Calculated properties

crystal, symmetry, case, method, remark, result
GaTi3O, "Cmcm, orthorhombic", -, MACE-MPA-0 (machine-learned potential), -, mean atomic volume 13.6 Å3/atom
GeBiTe3, "P-31m, trigonal", "substitutional antimony impurity at the bismuth site (SbBi), 1 of 6 replaced", r2SCAN+D3(BJ), -, computed largest energy gap near the Fermi level 0.653 eV; computed HOMO-LUMO gap 0.653 eV
BaCa2P2, P-3m1, "neutral Ba vacancy, 45-atom cell", LDA, -, total spin magnetic moment of the cell 1.998 μ_B; maximum atom-resolved spin moment 0.083 μ_B
purple plague (AuAl2), Fm-3m, -, vdW-DF-C09, -, N(E) within ~0.4 eV of E_F 0.292 states/eV per atom
Be3Li6Si2Ge, "Imm2, orthorhombic", -, OFR2, -, harmonic average of the effective mass of holes over crystal directions 0.121 m_0; ΔE_mix vs. F-43m Li2BeSi and F-43m Li2BeGe -0.134 meV atom⁻¹
Ni3Ta2(100) surface, "P4/nmm, tetragonal", 7.8 Å slab, BLYP, -, E_vac − E_F 3.38 eV
Ba4PdAg3, Pmm2, "Pt substituting for Pd, 1 in 4", TM, doubtful: it includes the strain energy of another functional's geometry, energy of substitution -0.38 eV
La4Ti3O12, R-3, "Pd substituting for Ti (site 1 of 2), 1 in 6", PET-OMat-S (machine-learned potential), -, energy of substitution 8.22 eV